Task: estimate the PBEsol on HSE06 geometries result for a complex of the Co interstitial and a substitutional In impurity (Co$_{i}$–In$_{Si}$) in Si (charge q = 0, electron spin 1, symmetry ≈ C_3v).
Answer: total spin population on the Co atoms 1.29 electrons, total spin population on the In atoms 0.10 electrons and total spin population on the Si atoms 0.61 electrons